DFT results

Mg3ZnSe3Te (#25), lattice parameters set to Cd3ZnSe3Te values
functional: PBEsol
elastic Debye temperature: 236.1 K

Ca2LaInS4 (#10), +1.2% (001) biaxial strain
functional: HSE06
theoretical smallest direct gap: 1.199 eV

L12 Ni3In, under +3.6% shear between [110] and [001]
functional: rVV10
density of states within about 0.2 eV of the Fermi level: 1.016 states/eV per atom
mean Fermi velocity: 2.287 10⁵ m/s
spin polarisation near the Fermi level: -52.18 %
largest spin moment on one atom: 0.262 μB
energy relative to the unstrained cell: 4.883 meV/atom
shear stress: 3.271 GPa

In3N2Sb (#157), +2% [0001] uniaxial strain
functional: r2SCAN
density of states within about 0.4 eV of the Fermi level: 0.207 states/eV per atom
energy relative to the unstrained cell: 3.355 meV/atom
uniaxial stress, positive in tension: 2.468 GPa

AuVSe2 (#166), at a pressure of 15 GPa
functional: SG4
volume: 16 Å³ per atom

NiAg8 (#139)
functional: SCAN
remark: doubtful: the k-mesh, or the interpolation on it, may be too coarse
density of states within about 0.2 eV of the Fermi level: 0.319 states/eV per atom

NbMo3SSe7 (#156), +0.8% (0001) biaxial strain
functional: r2SCAN+rVV10
lattice constant a: 3.354 Å
lattice constant c: 25.79 Å
density: 6.381 g/cm³
mean distance to the nearest neighbour: 2.532 Å
shortest distance from Nb to its first shell of neighbours: 2.576 Å
longest distance from Nb to its first shell of neighbours: 2.578 Å

IrSn (#14)
functional: HSE12s
density of states within about 0.2 eV of the Fermi level: 0.100 states/eV per atom

Ag2Cd2InGa (#6)
functional: SCAN+rVV10
density of states within about 0.2 eV of the Fermi level: 0.291 states/eV per atom

GaAl6NAs6 (#8)
functional: PBEsol
volume: 21 Å³ per atom

Ti3Co5Al2 (#123)
functional: LDA+SOC
net moment: 0.1 μB per atom

CaMg5InGa (C2/c)
functional: PBEsol
remark: doubtful: the k-mesh, or the interpolation on it, may be too coarse
bulk modulus: 38 GPa

CrGeAl2 (#139), under +1.8% shear between [100] and [001]
functional: PBEsol+DMFT
theoretical band gap: 0.0 eV

L12 NbCo3 (Pm-3m), -1.6% uniaxial strain along [001]
functional: N12
theoretical band gap: 0.0 eV

VCrO2 (#166), ↑↑↓
functional: WC
largest spin moment on one atom: 2.352 μB
energy relative to the parallel start: -226.2 meV per Cr atom

C15 ZrMn2 (Fd-3m)
functional: PBEsol+SOC
density of states within about 0.2 eV of the Fermi level: 1.096 states/eV per atom
largest orbital moment on one atom, in size: 0.008 μB